First-principles data

- trigonal NaLaSe2 [No. 164]: PBEsol (remark: without LO-TO splitting) ω_max(Γ) 201 cm⁻¹
- orthorhombic ordered SnS1.5Te0.5 [No. 31]: rVV10 (remark: without LO-TO splitting) ω_max(Γ) 294 cm⁻¹